Calculations on DyZrSn [P4/nmm, no. 129] with DFT (r2SCAN) yield a ρ_calc of 7.88 g/cm3, a ΔE vs. competing phases of -12 meV per atom and a total DOS at the Fermi energy of 0.65 per eV per atom. Calculations on pyrochlore Gd2Ti2O7 with DFT (r2SCAN) yield a ρ_calc of 6.58 g/cm3, a ΔE vs. competing phases of -7 meV per atom and a cohesive energy of 6.98 eV/atom. In the lab, it shows a density of 6660 kg/m³, or 6.66 g/cm³. Calculations on BaSiN2 [Cmce] with DFT (r2SCAN) yield a ρ_calc of 5.27 g/cm3, a ΔE vs. competing phases of -133 meV per atom and a cohesive energy of 5.44 eV/atom. With r2SCAN+rVV10, we obtain for CaMg2P2 [P-3m1, no. 164] a ρ_calc of 2.34 g/cm3, a ΔE vs. competing phases of -113 meV per atom and a cohesive energy of 3.73 eV/atom. With DFT (r2SCAN), we obtain for Mn3Fe3Si2B [P-62m] a ρ_calc of 6.58 g/cm3, a ΔE vs. competing phases of 19 meV per atom, a cohesive energy of 4.67 eV/atom and a total DOS at the Fermi energy of 0.63 per eV per atom. With DFT (r2SCAN), we obtain for EuGe2-type CaSi2 a ρ_calc of 2.49 g/cm3, a ΔE vs. competing phases of 20 meV per atom, a cohesive energy of 4.22 eV/atom and a total DOS at the Fermi energy of 0.16 per eV per atom. Experiment gives CaSi2 (C12, R-3m) a density of 2.5 g/cm³. Calculations on Lu3Mn3Ga2Si [P-62m] with DFT (r2SCAN) yield a ρ_calc of 8.44 g/cm3, a ΔE vs. competing phases of 14 meV per atom, a cohesive energy of 4.20 eV/atom and a total DOS at the Fermi energy of 0.42 per eV per atom. With DFT (r2SCAN), we obtain for Mn7GeN2 [P4/mmm, no. 123] a ρ_calc of 6.37 g/cm3, a ΔE vs. competing phases of 20 meV per atom, a cohesive energy of 3.94 eV/atom and a total DOS at the Fermi energy of 0.50 per eV per atom. Calculations on Sr2Rh3Zn [R-3m, no. 166] with DFT (r2SCAN) yield a ρ_calc of 7.97 g/cm3, a ΔE vs. competing phases of -1 meV per atom, a cohesive energy of 3.92 eV/atom and a total DOS at the Fermi energy of 0.53 per eV per atom. With r2SCAN+rVV10, we obtain for ordered Cs0.5Li0.5Br0.5Cl0.5 [Cmcm, no. 63] a ρ_calc of 3.43 g/cm3, a ΔE vs. competing phases of 14 meV per atom and a cohesive energy of 3.38 eV/atom. With r2SCAN+rVV10, we obtain for Pt7Cu5 [Pmm2] a ρ_calc of 17.04 g/cm3, a ΔE vs. competing phases of 35 meV per atom, a cohesive energy of 5.42 eV/atom and a total DOS at the Fermi energy of 0.71 per eV per atom. With DFT (r2SCAN), we obtain for PmCu3 [P6_3/mmc, no. 194] a ρ_calc of 7.96 g/cm3, a ΔE vs. competing phases of 79 meV per atom and a total DOS at the Fermi energy of 0.58 per eV per atom. With r2SCAN+rVV10, we obtain for Ba2NdSbO6 [R-3, no. 148] a ρ_calc of 6.75 g/cm3 and a ΔE vs. competing phases of -95 meV per atom. With HSE06+D3, we obtain for GeTeSe [P2_1/m, no. 11] a ρ_calc of 6.19 g/cm3 and a ΔE vs. competing phases of 71 meV per atom. When GeTeSe (β) is measured, the density is 5.2 g/cm³ (phase obtained by shock compression). With DFT (r2SCAN), we obtain for CaNiGe2 [Cmcm] a ρ_calc of 5.57 g/cm3, a ΔE vs. competing phases of -12 meV per atom, a cohesive energy of 4.19 eV/atom and a total DOS at the Fermi energy of 0.42 per eV per atom. Calculations on Y3Si2 [P4/mbm, no. 127] with optB86b-vdW yield a ρ_calc of 4.59 g/cm3, a ΔE vs. competing phases of 21 meV per atom and a total DOS at the Fermi energy of 0.92 per eV per atom. Calculations on Ba3Ag2Au3 [P-62m, no. 189] with r2SCAN+rVV10 yield a ρ_calc of 8.28 g/cm3, a ΔE vs. competing phases of 38 meV per atom, a cohesive energy of 3.61 eV/atom and a total DOS at the Fermi energy of 0.39 per eV per atom. With DFT (r2SCAN), we obtain for LuPtAl [P-62m, no. 189] a ρ_calc of 11.72 g/cm3, a ΔE vs. competing phases of 32 meV per atom, a cohesive energy of 5.75 eV/atom and a total DOS at the Fermi energy of 0.53 per eV per atom. With DFT (r2SCAN), we obtain for Nd2ZnIrO6 [P2_1/c, no. 14] a ρ_calc of 8.69 g/cm3 and a ΔE vs. competing phases of 17 meV per atom. Calculations on CdBeSe2 [Pna21] with r2SCAN+rVV10 yield a ρ_calc of 5.28 g/cm3, a ΔE vs. competing phases of 20 meV per atom and a cohesive energy of 3.47 eV/atom. Calculations on cubic SrVO3 [Pm-3m, no. 221] with r2SCAN+U yield a ρ_calc of 5.45 g/cm3, a ΔE vs. competing phases of 12 meV per atom and a total DOS at the Fermi energy of 0.27 per eV per atom. With r2SCAN+rVV10, we obtain for CdSbSe2Cl [C2/m] a ρ_calc of 5.42 g/cm3, a ΔE vs. competing phases of 12 meV per atom and a cohesive energy of 2.87 eV/atom. With DFT (r2SCAN), we obtain for PrMo2Si2C [P4/mmm] a ρ_calc of 6.86 g/cm3, a ΔE vs. competing phases of -3 meV per atom and a total DOS at the Fermi energy of 0.46 per eV per atom. Calculations on ordered Ta0.5Nb0.5S2 [Pm, no. 6] with r2SCAN+rVV10 yield a ρ_calc of 5.65 g/cm3 and a ΔE vs. competing phases of -4 meV per atom.